First-principles data

When the (001) surface of chalcopyrite MgSnAs2 (I-42d) (ending in half a plane of As over MgSn, from the bulk band edges) is calculated with HSE06 hybrid DFT, the electron affinity (EA) is 4.24 eV.

When a (010)-oriented double perovskite CoCa<sub>2</sub>TeO<sub>6</sub> surface (O termination above O, from the bulk band edges) is calculated with r²SCAN+U, the electron affinity (EA) is 3.95 eV.

We ran r2SCAN meta-GGA on a (110)-oriented Al<sub>8</sub>Cr<sub>4</sub>Y surface (I4/mmm, tetragonal) (2 Cr termination above 2 Al and, on the other side, 2 Al termination above 2 Al and YCr<sub>2</sub>) and found that its mean E<sub>surf</sub> is 1.77 J m-2 and its tensile surface stress averaged over both faces and all in-plane directions is 1.2 N/m.

When InSe<sub>2</sub> (C2/m, monoclinic) is calculated with r²SCAN+rVV10, the formation energy is -0.51 eV per atom.

We ran HSE06 hybrid DFT on the (101) surface of chalcopyrite CuAlS2 (I-42d) (ending in Cu over S and Cu, from the bulk band edges) and found that its IP is 6.14 eV.

When a self-localized hole in TiHfO<sub>4</sub> (P2/c, monoclinic) is calculated with r2SCAN meta-GGA, the self-trapping energy E<sub>ST</sub> is 0.46 eV, the E<sub>t</sub> − E<sub>v</sub> is 1.43 eV, the distortion energy E<sub>dist</sub> is 0.97 eV and the hopping barrier is 0.13 eV.

We ran r2SCAN meta-GGA on the (111) surface of Fe14CoAl (Cmmm) (ending in Fe7Al over Fe7Co) and found that its WF is 4.77 eV.

When the (20-1) surface of CdZnTeSe (Cc) (ending in CdSe over ZnTe, from the bulk band edges) is calculated with r²SCAN+rVV10, the electron affinity (EA) is 4.32 eV.